{"compound": "monoclinic O5S3Sc4", "space_group": "Cm", "method": "r²SCAN", "mean electronic dielectric constant ε_∞": 4.878, "polarization-averaged long-wavelength refractive index": 2.209}
{"compound": "tetragonal ordered Sr0.5Ca0.5WO4", "space_group": "I-4", "method": "r²SCAN", "mean electronic dielectric constant ε_∞": 3.466, "polarization-averaged long-wavelength refractive index": 1.862, "birefringence (n_e − n_o)": 0.010}